intermetallic Y3Sc7, slab model of the (100) surface, t_film ≈ 8 Å, surface ∥ parent {110}_cubic, outermost Sc → Hf by LDA (VWN) -> near-Fermi-level density of states (DOS, window half-width ≈ 0.2 eV) 1.729 states/eV per atom
TiAl2Cu2 (R-3m) by r2SCAN -> near-Fermi-level density of states (DOS, window half-width ≈ 0.4 eV) 0.625 states/eV per atom